DFT results

r²SCAN run on orthorhombic SrSn4 (Imma, #74) finished: L* = 89, a* coordinate in CIELAB color space = -1, CIELAB yellow-blue coordinate b* = 2, CIELAB chroma C* = 2
r²SCAN run on trigonal Pd2InSe3 (P-3m1, #164) finished: reflectance at 450 nm = 58 %, reflectance at 550 nm = 53 %, reflectance at 633 nm = 52 %, reflectance at 650 nm = 52 %
r2SCAN+SOC run on monoclinic CuAuS4 (P2/c, #13) finished: VB spin splitting = 0.00 meV, linear-in-k valence-band spin-splitting parameter = 0.00 eV Å, spin splitting of the conduction band = 0.00 meV, conduction-band spin-splitting coefficient α = 0.00 eV Å
r²SCAN run on rhombohedral ScZr2Ru4Ga (R-3m, #166) finished: 3d-projected local density of states at the Fermi level per eV per scandium atom = 0.22, 4d-projected local density of states at the Fermi level per eV per zirconium atom = 0.39, 4d-projected local density of states at the Fermi level per eV per ruthenium atom = 0.44, 4s-projected local density of states at the Fermi level per eV per gallium atom = 0.057, 4p-projected local density of states at the Fermi level per eV per gallium atom = 0.26
r2SCAN shifted to the HSE06 gap run on cubic Ba3Pu4O12 (Im-3, #204) finished: optical absorption coefficient for vertical transitions at a wavelength of 589 nm = 0.00 per μm, ideal solar cell efficiency η (thickness L = 0.5 μm, direct absorption) = 8.7 %
r²SCAN run on rhombohedral Mg2Au4ZnAl (R-3m, #166) finished: λ_dip (reflectance) = 720 nm, dip reflectance = 70 %
r2SCAN+rVV10 shifted to the HSE06 gap run on monoclinic Zn(IO3)(OH) (Cc, #9) finished: n at 589 nm along the indicatrix axis 12° from the crystallographic c axis = 1.85, refractive index for 589 nm light polarised parallel to the b-axis = 1.90, refractive index at 589 nm for light polarized at 19° to a = 1.96
r2SCAN+U run on orthorhombic Sr4Sn3VO12 (Fmmm, #69) finished: electron effective mass m* = 4.10 mₑ
r²SCAN run on PrPtSi (I41md) finished: C11 = 169 GPa, C12 = 82.7 GPa, C13 = 97.9 GPa, C33 = 206 GPa, C44 = 39.1 GPa, C66 = 47.2 GPa
r²SCAN run on triclinic GaPuO4(OH)2 (P-1, #2) finished: magnetic moment = 0.00 μB per atom
HSE06 run on C2H3MnN9O (P21/c) finished: calculated band gap = 4.49 eV
r²SCAN run on orthorhombic Er3CrS6 (Pnnm, #58) finished: electron DOS effective mass = 0.30 mₑ, effective conduction band density of states (300 K) = 4e+18 cm⁻³, energy of the next same-spin conduction band above the lowest conduction band = 0.24 eV, spin splitting between the conduction band edges = 0.38 eV, effective mass of holes = 0.84 mₑ, effective hole mass for density of states calculations = 0.72 mₑ
r²SCAN run on Fe3NiSi (P213) finished: mean Bader effective charge QB of Fe = 0.27 e, mean Bader effective charge QB of Ni = -0.70 e, mean Bader effective charge QB of Si = -0.10 e
r²SCAN run on orthorhombic Pt5Al2Ge (Pbam, #55) finished: principal component of the electric field gradient at the aluminum site = 1.97 ×10²¹ V/m², (Vxx − Vyy)/Vzz at the Al site = 0.29, unsigned quadrupole coupling constant (QCC) of Al = 6.98 MHz, highest nuclear quadrupole resonance frequency of aluminum = 2.06 MHz, principal component of the electric field gradient at the germanium site = 9.05 ×10²¹ V/m², (Vxx − Vyy)/Vzz at the Ge site = 0.70
r²SCAN run on monoclinic AuAsO4 (C2/c, #15) finished: average Bader volume per Au atom = 19.5 Å^3, average Bader volume per As atom = 7.6 Å^3, average Bader volume per O atom = 15.7 Å^3
r2SCAN+U+rVV10 run on monoclinic Rb3TlV2Cl9 (C2/m, #12) finished: calculated minimum direct band gap = 0.19 eV, calculated fundamental gap including spin–orbit effects = 0.19 eV
r²SCAN run on cubic Mg6Ga2N (Fm-3m, #225) finished: bulk modulus B = 60 GPa
r²SCAN run on tetragonal Ca2Rh4Ge3Sb (P-4m2, #115) finished: L* = 78, a* coordinate in CIELAB color space = 5, CIELAB yellow-blue coordinate b* = 8, CIELAB chroma C* = 10
r2SCAN+rVV10 run on Rb2LaNpS4 (P2/m) finished: 4p orbital population per Rb atom (occupied states) = 6.0, centroid of the occupied Rb 4p PDOS (E_VBM = 0) = -11.71 eV, 5d orbital population per La atom (occupied states) = 1.7, 4f orbital population per La atom (occupied states) = 0.2, centroid of the occupied La 4f PDOS (E_VBM = 0) = -2.46 eV, 6d orbital population per Np atom (occupied states) = 1.8
r2SCAN+U run on triclinic MnIn2F6 (P-1, #2) (remark: Some of its fitted couplings may be false, so none of these values can be relied on) finished: Curie-Weiss temperature θCW = -3.6 K
HSE06 run on Sr4Bi2S (Cmce) finished: calculated minimum direct band gap = 1.04 eV, calculated fundamental gap including spin–orbit effects = 0.60 eV, calculated minimum vertical band gap in the presence of SOC = 0.60 eV
r²SCAN run on tetragonal LaY2In (P4/mmm, #123) finished: 5d orbital population per La atom (occupied states) = 2.5, band center ε_5d − EF of occupied La states = -0.97 eV, 4f orbital population per La atom (occupied states) = 0.1, band center ε_4f − EF of occupied La states = -0.64 eV, 4d orbital population per Y atom (occupied states) = 1.9, band center ε_4d − EF of occupied Y states = -1.28 eV
r²SCAN run on hexagonal Sc6CrGa2 (P-62m, #189) finished: free-carrier plasma energy without interband screening = 2.74 eV, lowest of the three principal unscreened plasma energies = 1.23 eV, lowest plasmon frequency = 13.72 eV, plasmonic FOM (−Re ε/Im ε) at 633 nm = 0.04, solar energy absorption of an opaque layer = 49 %, visible transmittance T_vis at a film thickness of 10 nm = 36 %
r²SCAN run on rhombohedral La2Mg3Al (R-3m, #166) finished: volume = 26.4 A^3/atom